Computed values

Gd3NiSi2 [Pnma] by DFT-r2SCAN => Gd-5d N(EF) per eV per Gd atom 0.51, Gd-4f N(EF) per eV per Gd atom 0.016, Ni-3d N(EF) per eV per Ni atom 0.50, Si-3p N(EF) per eV per Si atom 0.25
Rb8At3Br4 [C2/m, no. 12] by r2SCAN+rVV10 => At-6p N(EF) per eV per At atom 0.018, Br-4p N(EF) per eV per Br atom 0.009
Ti2MoZn [P4/mmm, no. 123] by DFT-r2SCAN => Ti-3d N(EF) per eV per Ti atom 1.19, Mo-4d N(EF) per eV per Mo atom 0.55, Zn-3d N(EF) per eV per Zn atom 0.035
NbAl [Cmmm, no. 65] by DFT-r2SCAN => Nb-4d N(EF) per eV per Nb atom 0.63, Al-3p N(EF) per eV per Al atom 0.093
Y3Pt5Cu2 [P4/mbm] by DFT-r2SCAN => Y-4d N(EF) per eV per Y atom 0.45, Pt-5d N(EF) per eV per Pt atom 0.19, Cu-3d N(EF) per eV per Cu atom 0.11
ZrTi2Ni2Pd2As4 [Pm] by DFT-r2SCAN => Zr-4d N(EF) per eV per Zr atom 0.19, Ti-3d N(EF) per eV per Ti atom 0.36, Ni-3d N(EF) per eV per Ni atom 0.16, Pd-4d N(EF) per eV per Pd atom 0.067, As-4s N(EF) per eV per As atom 0.004, As-4p N(EF) per eV per As atom 0.062
MgCo3In2 [P4/mmm, no. 123] by DFT-r2SCAN => Co-3d N(EF) per eV per Co atom 0.54, In-5s N(EF) per eV per In atom 0.013, In-5p N(EF) per eV per In atom 0.15
NbNiPt5 [P4/mmm, no. 123] by DFT-r2SCAN => Nb-4d N(EF) per eV per Nb atom 0.41, Ni-3d N(EF) per eV per Ni atom 1.03, Pt-5d N(EF) per eV per Pt atom 0.48